Computed values

## tetragonal CrZrO<sub>4</sub> (chromium zirconium oxide) (space group I4<sub>1</sub>/a)
r2SCAN+U results
remark: the magnetic order is undecided
largest atomic moment: 1.57 μB
magnetisation: 0.37 T
lead of parallel spins over the best other order: 0.0 meV per magnetic atom

## cubic RhSbSe (space group P2<sub>1</sub>3)
r2SCAN+rVV10 results
theoretical least direct gap: 1.22 eV

## orthorhombic GaGeI (space group Cmcm)
r2SCAN+rVV10 results
density: 4.98 g/cm³
energy above competing phases: -8 meV/atom
cohesive energy: 3.13 eV/atom

## cubic La<sub>3</sub>SbO (space group Pm-3m), (100)-oriented surface
r2SCAN+rVV10 results
surface energy: 0.86 J/m2

## orthorhombic In<sub>2</sub>SiO<sub>5</sub> (space group Pnnm)
G0W0 from r2SCAN (with r2SCAN's spin-orbit coupling added) results
theoretical least direct gap by G0W0 with spin-orbit coupling: 4.82 eV
theoretical excess of the least direct gap over the band gap by G0W0 with spin-orbit coupling: 0.08 eV

## In4SnS8 (space group R3m)
HSE06 hybrid DFT results
theoretical least direct gap: 1.37 eV
measured: In4SnS8 (cubic, Fd-3m): optical gap 2.08 eV (powder, 298 K, diffuse reflectance Tauc plot)

## orthorhombic Pr<sub>4</sub>O<sub>4</sub>(PO<sub>4</sub>)Cl (space group Pmn2<sub>1</sub>)
r2SCAN+rVV10 results
remark: 4f levels left out
theoretical band gap: 5.10 eV

## chalcopyrite BeSiAs<sub>2</sub>
MPB, on r2SCAN+rVV10 with the gap of HSE06 results
least pitch of two waveguides at 1550 nm: 1173 nm